DFT results

Compound; Space group; Case; Functional; Result
Pb2HfS4; Pbam; -; r2SCAN+rVV10; effective mass of electrons 0.77 mₑ
InKI2; P4/mmm; -; r2SCAN+rVV10 shifted to the HSE06 gap; "static refractive index n(0) 2.25; clamped-ion dielectric permittivity ε(∞) 5.07; real refractive index (589 nm) 2.57; optical anisotropy Δn in the long-wavelength limit 0.002; Δn(589 nm) 0.005; direct absorption edge (α = 1 μm⁻¹) 2.00 eV"
Ir2VTi; P4/mmm; -; r2SCAN; "reflectance at a wavelength of 450 nm 59 %; reflectance at a wavelength of 550 nm 59 %; reflectance at a wavelength of 633 nm 55 %; reflectance at a wavelength of 650 nm 54 %"
MgZn3S4; I-42m; -; r2SCAN; VB1–VB2 splitting 0.00 eV
CuCa2F6; P42/mnm; -; HSE06; largest absolute integrated magnetization in any Cu atomic sphere 0.85 μB
Zn5Cu5Y2; Pmmm; -; r2SCAN; "minimum copper–zinc bond distance d_min 2.51 Å; first-neighbor distance r(Cu–Cu) 2.52 Å; minimum yttrium–copper bond distance d_min 2.93 Å"
Ba2AuP2; C2/m; -; r2SCAN+rVV10; cell volume per atom 27.3 Å³ per atom
Ni3Te2; C2/m; -; r2SCAN+rVV10; "optical absorption per unit volume of a small spherical particle in water between 400 and 700 nm 23 μm²/μm³; optical absorption per unit volume of a small spherical particle in water between 700 and 1350 nm 10 μm²/μm³"
Mg3RhIr2Ga3; P-62m; -; r2SCAN; E_f -0.52 eV per atom
Au2LaGe2; P4/nmm; -; r2SCAN; "minimum gold–germanium bond distance d_min 2.51 Å; minimum lanthanum–germanium bond distance d_min 3.41 Å"
ScCoTlF6; C2/m; -; HSE06; largest absolute integrated magnetization in any Co atomic sphere 2.63 μB
AlSc2N; P63/mmc; -; r2SCAN; theoretical band gap 0.00 eV
K4P2O6·4H2O; Cc; -; r2SCAN; "elastic tensor component C11 58.5 GPa; elastic tensor component C12 24.8 GPa; elastic tensor component C13 19.4 GPa; elastic tensor component C22 46.4 GPa; elastic tensor component C23 31.4 GPa; elastic tensor component C33 51.3 GPa"
AlZn2Fe5; I4/mmm; -; r2SCAN; "reflectance at a wavelength of 450 nm 54 %; reflectance at a wavelength of 550 nm 60 %; reflectance at a wavelength of 633 nm 62 %; reflectance at a wavelength of 650 nm 62 %"
CrNdB4; Pbam; -; r2SCAN; E_f -0.57 eV per atom
PtSe2; R-3m; -; r2SCAN+rVV10; "elastic tensor component C11 156 GPa; elastic tensor component C12 55.7 GPa; elastic tensor component C13 23.2 GPa; elastic tensor component C33 28.3 GPa; elastic tensor component C44 11.8 GPa; elastic tensor component C14 2.6 GPa"
Sc12Fe6Sn; Im-3; 119Sn Mössbauer spectrum; r2SCAN; "Sn IS vs. CaSnO3 or SnO2 1.61 mm/s; ΔE_Q(Sn) 0.00 mm/s"
L12 Zn3Nb; Pm-3m; -; r2SCAN; B_0 137 GPa
Ti2Te; Cmcm; -; r2SCAN; cell volume per atom 18.2 Å³ per atom
LiCsSeO4; P31c; -; r2SCAN; "electron effective mass m_n* (density of states) 0.64 mₑ; conduction band effective density of states N_c at 300 K 1.3e+19 cm⁻³; energy offset of the second conduction band from the first 0.92 eV; hole effective mass m_h* 4.7 mₑ; density of states effective mass of holes 7.9 mₑ; effective density of states in the valence band at 300 K 5.6e+20 cm⁻³"
PbTlCsF4; I4mm; -; r2SCAN; "occupation n_5p per Cs atom 5.9; occupied Cs 5p band centre relative to the VBM -7.56 eV; occupation n_6s per Tl atom 1.9; occupied Tl 6s band centre relative to the VBM -3.79 eV; occupation n_6p per Tl atom 0.4; occupied Tl 6p band centre relative to the VBM -3.65 eV"
NpAm2N4; Pbam; -; r2SCAN; E_f -1.32 eV per atom
RuLa3Sr; Pm-3m; -; r2SCAN; "reflectance at a wavelength of 450 nm 52 %; reflectance at a wavelength of 550 nm 52 %; reflectance at a wavelength of 633 nm 46 %; reflectance at a wavelength of 650 nm 46 %"
Ag4Mg; C2/m; -; r2SCAN; "free-carrier plasma energy without interband screening 8.34 eV; smallest principal value of unscreened ħω_p 8.02 eV; first (lowest) plasmon energy 7.35 eV; plasmonic quality factor −ε_1/ε_2 at 633 nm 6.8; solar absorptance of an opaque sample 11 %; visible transmittance T_vis at a film thickness of 10 nm 53 %"